DFT results

| Crystal | Case | Method | Remark | Thermodynamic charge transition level ε(+1/-1) referenced to the Al0.25Ga0.75N valence band maximum [eV] |
|---|---|---|---|---|
| H_i near the SiO2/Al0.25Ga0.75N interface, both polar faces of Al0.25Ga0.75N | 1.5 Å into the amorphous SiO2 from interface 1, the metal face, (0001), of Al0.25Ga0.75N against SiO2, bonded to 1 O at charge +1, bonded to 1 Ga at charge -1 | TASK | one site in one model; the same calculation in HSE06 missed its lab check | 2.11 |